Calculated properties

Q: What does r²SCAN+rVV10//rev-vdW-DF2 give for the dissociation of adsorbed CH2C(OH)CHCO into adsorbed CH2C(O)CHCO and H on Rh(111) (remark: not checked against measurements; the slab's lower magnetic state isn't used)?
A: The surface reaction energy ΔE, each adsorbate in its own cell is -0.29 eV.

Task: estimate the DFT-HSE06 result for missing O atom near the interface of amorphous ZrO2 with amorphous Al2O3 (3.1 Å into the amorphous ZrO2 from interface 2, at a site bonded to 2 Zr, Fermi level at the VBM of amorphous ZrO2, against O2 molecules) (remark: one site in one model; a lower structure may be missing; not checked against measurements).
Answer: defect formation energy E_f for q = +2 -1.84 eV

Q: What does a collision-limit estimate on r²SCAN-D4//PBE0-D3(BJ) give for the gas-phase reaction Ti(MeCp)(NH2)3 → Ti(MeCp)(NH2)2 + NH2 (remark: not checked against measurements)?
A: The common logarithm of an upper bound on the high-pressure-limit rate constant in s⁻¹ at 200 °C is -16.7, the common logarithm of an upper bound on the high-pressure-limit rate constant in s⁻¹ at 300 °C is -10.6 and the common logarithm of an upper bound on the high-pressure-limit rate constant in s⁻¹ at 400 °C is -6.4.

Task: estimate the ωB97M-V//ωB97X-D3(BJ) result for the gas-phase fragmentation Fe(PF3)⁺ → PF3⁺ + Fe (remark: not checked against measurements).
Answer: energy change on dissociation at 0 K 4.88 eV

Q: What does a collision-limit estimate on CCSD(T)//PBE0-D3(BJ) with Lindemann falloff give for the gas-phase reaction vtms → Si(CH3)2(CHCH2) + CH3 (vtms: vinyltrimethylsilane, SiC5H12) (remark: not checked against measurements)?
A: The common logarithm of an upper bound to k in s⁻¹ at 300 °C, N2 bath gas at 100 Pa is -15.4.

Task: estimate the LAK result for YNi2Si2 (space group I4/mmm) (remark: not checked against measurements).
Answer: ρλ along the a axis at constant λ 11.7 ×10⁻¹⁶ Ω m², ρλ along the c axis at constant λ 8.60 ×10⁻¹⁶ Ω m² and direction-averaged ρ₀λ product (constant mean free path approximation) 10.4 ×10⁻¹⁶ Ω m²

Task: estimate the r²SCAN ΔSCF on r²SCAN+rVV10 geometries result for a surface As atom (bonded to S and 2 Ga; level with the surface's top heavy atom; one of 4 alike) of GaAs(100)-(2×2), ending in As-S pairs (remark: its lab check passed, but had no case like this).
Answer: arsenic 3d5/2 core-electron binding energy shift (ΔCEBE) from the same level in the substrate 0.38 eV, As 3d5/2 XPS shift due to initial-state effects, measured from the substrate's own peak 0.27 eV and final-state contribution to the As 3d5/2 core-level shift relative to the substrate peak 0.11 eV

Q: What does HSE06 on r²SCAN+rVV10 geometries give for non-polar orthorhombic (Pbcn) Hf0.5Zr0.5O2 with Be on 3.12% of the cation sites and compensating vacancies on 1.56% of the O sites (stress-free, one quasi-random Zr16Hf15BeO63 cell) (remark: not checked against measurements)?
A: The theoretical energy gap (counting any defect levels) is 5.7 eV.

Q: What does scalar-relativistic Hartree-Fock give for a free pair of neutral phosphorus and rubidium atoms (lowest electronic state found, relative to the separate atoms) (remark: not checked against measurements)?
A: The interatomic potential energy U(r) at r = 1.1 Å is 83.24 eV, the interatomic potential energy U(r) at r = 1.2 Å is 56.32 eV, the interatomic potential energy U(r) at r = 1.3 Å is 38.23 eV, the interatomic potential energy U(r) at r = 1.4 Å is 26.24 eV, the interatomic potential energy U(r) at r = 1.5 Å is 18.34 eV and the interatomic potential energy U(r) at r = 1.6 Å is 13.12 eV.

Task: estimate the r²SCAN on HSE06 geometries result for a Si-for-Hf substitution in monoclinic HfO2 (space group P21/c) (charge +1, spin 1/2, about C1 symmetry, nucleus: Hf with 7 O at 2.02 to 2.39 Å, 2.07 Å from the atom with the most spin) (remark: the isotropic part lacks core polarization).
Answer: isotropic hyperfine coupling constant of ¹⁷⁷Hf -19.9 MHz and axial part (A∥ − A_iso)/2 of the ¹⁷⁷Hf hyperfine tensor -0.86 MHz

Task: estimate the DFT-PBEsol result for a single Mo adatom on Ru(0001) with a quarter monolayer of S (remark: the same calculation in r2SCAN+rVV10 missed its lab check on metal adatoms; the added element's arrangement is assumed).
Answer: adsorption energy referenced to the isolated gas-phase atom (negative if bound) -5.960 eV

Task: estimate the ωB97M-V/SMD//B3LYP-D4 with no outer waters result for aqueous [Ag(C2H2N3)(H2O)] (linear, singlet, ligand bound by 1 ring N; ligand, in any protonation state: 1,2,4-triazole).
Answer: WBI(Ag–N_ring) 0.35 and Wiberg bond index for Ag–O(aqua) 0.18

Task: estimate the r²SCAN-D4//PBE0-D3(BJ) result for the gas-phase reaction InFCl2 → InCl2 + F (remark: not checked against measurements).
Answer: enthalpy of bond dissociation at 298 K 431.3 kJ mol⁻¹

Task: estimate the scalar-relativistic r²SCAN result for a free pair of neutral hydrogen and zinc atoms (lowest electronic state found, spin-unrestricted).
Answer: mean-square total spin ⟨S²⟩ at a distance of 0.05 Å 0.76, mean-square total spin ⟨S²⟩ at a distance of 0.07 Å 0.76, mean-square total spin ⟨S²⟩ at a distance of 0.1 Å 0.76, mean-square total spin ⟨S²⟩ at a distance of 0.125 Å 0.76, mean-square total spin ⟨S²⟩ at a distance of 0.15 Å 0.76 and mean-square total spin ⟨S²⟩ at a distance of 0.2 Å 0.76

Task: estimate the HSE06 on r²SCAN geometries result for an In atom (bonded to 6 O; 2.33 Å from the defect) at an O vacancy holding two H (charge +2; as one H on metal and a hydroxyl; the missing O was bonded to 1 In, 1 Ga and 2 Zn; nearest metals Ga at 1.8 Å, Zn at 2.1 Å, In at 2.3 Å, Zn at 2.5 Å and Zn at 3.3 Å) in amorphous InGaZnO4 (cooled at 270 K/ps) (remark: such values missed their lab check, which had only other elements; a learned potential made the glass).
Answer: ¹¹⁵In quadrupolar coupling constant C_Q 200 MHz

Task: estimate the ωB97M(2)//ωB97M-V result for the gas-phase reaction SeMe2 + NH3 → SeMe(NH2) + CH4 (remark: not checked against measurements; the program warned about an electronic state; the barrier from the reactants' complex may be much higher).
Answer: one-step enthalpic barrier at 298 K, measured from the isolated reactants 371.9 kJ mol⁻¹